DFT results

PBE run on Co-Cu compound CoCu (C2/m), (100) surface, 8.2 Å thick layer finished: mean distance to the closest neighbouring atom = 2.443 Å, distance between the top and bottom atomic planes of the slab = 6.345 Å, separation of the closest pair of atoms = 2.375 Å
PBEsol run on Ga3AlN3P (P3m1) finished: lattice parameter along the a axis = 3.316 Å, c lattice constant = 11.09 Å
PBEsol run on tantalum niobium oxide TaNbO5 (Pmn21), (100) surface, 7.7 Å thick layer finished: mean distance to the closest neighbouring atom = 1.859 Å, distance between the top and bottom atomic planes of the slab = 6.311 Å, separation of the closest pair of atoms = 1.829 Å
PBEsol run on iron diantimonide (Pnnm), (010) surface, 12.9 Å thick layer (remark: doubtful) finished: DOS near EF (about ±0.2 eV) = 0.677 states/eV per atom